Simulation summary

InGaSe2 (space group P3m1), neutral Ga vacancy (site 2 of 2), 32-atom cell; r²SCAN+rVV10; computed maximum gap around the Fermi energy: 0.521 eV; computed E_gap (HOMO-LUMO): 0.000 eV
YSc2GaN4 (space group Pm), neutral Y-on-Ga antisite defect, 32 atoms/cell; LAK; computed maximum gap around the Fermi energy: 2.384 eV; computed E_gap (HOMO-LUMO): 2.384 eV
CuIn2Se3Cl (space group P1), neutral Cu monovacancy, 35 atoms/cell; HSE06; computed maximum gap around the Fermi energy: 1.739 eV; computed E_gap (HOMO-LUMO): 0.000 eV
PdSeO3, H at the O position (3-fold site) in a sheet, 1 in every 18 substituted; HSE03; computed maximum gap around the Fermi energy: 1.050 eV; computed E_gap (HOMO-LUMO): 1.050 eV; net spin magnetic moment per cell: 1 μB; maximum local spin moment: 0.365 μB